According to r2SCAN with spin–orbit coupling, CB electrons in tetragonal Ga₂SiSe (No. 122) has a Seebeck coefficient (1e+18 cm⁻³ doping, 600 K) of -575 μV/K, a Seebeck coefficient (1e+19 cm⁻³ doping, 600 K) of -379 μV/K, a Seebeck coefficient (1e+20 cm⁻³ doping, 600 K) of -203 μV/K and a Seebeck coefficient (1e+21 cm⁻³ doping, 600 K) of -87 μV/K.
According to r2SCAN with spin–orbit coupling, holes in La3BiO7 (Cmcm) has a (PF/τ)_max (300 K) of 8.6 ×10¹⁰ W/(m K² s), a (PF/τ)_max (600 K) of 16 ×10¹⁰ W/(m K² s) and a (PF/τ)_max (900 K) of 19 ×10¹⁰ W/(m K² s).
According to r2SCAN+rVV10, tetragonal CsSn₂Br₅ (cesium tin bromide) (No. 140) (remark: has imaginary modes; without LO-TO splitting) has a top zone-centre optical mode of 181 cm-1.
According to r²SCAN, Cu2InBS4 (I-4) (remark: signs depend on the cell's orientation) has an ionic contribution to the clamped EO tensor element r51 of -0.03 pm/V, an ionic contribution to the clamped EO tensor element r13 of -0.33 pm/V, an ionic contribution to the clamped EO tensor element r41 of 1.25 pm/V and an ionic contribution to the clamped EO tensor element r63 of 0.17 pm/V.